compound & space group & system & method & remark & result \\
\hline
tetragonal Zn2HgMgTe4 & P-4m2, No. 115 & on the lattice of CdHgZn2Te4 & r2SCAN+D4 & - & calculated smallest direct gap 1.150 eV \\
trigonal Sn3Se4Te2 & P3m1, No. 156 & at 3 GPa & LDA & doubtful: it relaxed to a cell whose proportions differ from the given one's by over 8% & volume 24.4 Å³ per atom \\
BaAu & P63/mmc & - & PBEsol & - & electron-phonon resistivity at 300 K 25.1 μΩ-cm \\
cubic Ni7Fe & Fm-3m, No. 225 & - & EAM (force field) & - & isotropic aggregate VP 5.579 km s⁻¹; polycrystalline transverse sound velocity 2.975 km s⁻¹; elastic Debye temperature θD 445.2 K \\
trigonal SnSiGe2 & P3m1, No. 156 & +3% uniaxial strain along [1-100] & PBEsol & doubtful: differences from other cells or methods may come from unequal k-meshes, smearings or other settings; without LO-TO splitting & ω_max(Γ) 372 1/cm \\
tetragonal Sn3GeO8 & P-4m2, No. 115 & -1% biaxial strain in the (110) plane & PBEsol & - & ε(0) 16.2 \\
rhombohedral Al4InN4Sb & R3m, No. 160 & - & PBEsol & - & volume 14.0 Å³ per atom \\
monoclinic Ga2In2Te5Se & Cm, No. 8 & - & r2SCAN+rVV10 & doubtful: it includes the strain energy of another functional's geometry & formation energy referenced to the Cmc21 phases of InGaSe3 and InGaTe3 19.55 meV per atom \\
B1 yttrium(III) nitride & - & +1.5% uniaxial strain along [001] & HSE06 & without LO-TO splitting & ω_max(Γ) 221 1/cm \\
tetragonal GaNb2PbSb2 & P-4m2, No. 115 & - & LDA & - & formation energy from the elements -0.16 eV per atom \\
Cs2SrCd2S4 & C2/m & on the lattice of Cs2SrZn2S4 & r²SCAN & - & nearest-neighbor distance averaged over all atoms 2.751 Å; mean Cd-site bond distance (CN = 4) 2.556 Å \\
tetragonal Au6PdZn & I4/mmm, No. 139 & - & PBEsol & - & softest optical mode frequency at q = 0 (negative if unstable) 54.18 1/cm \\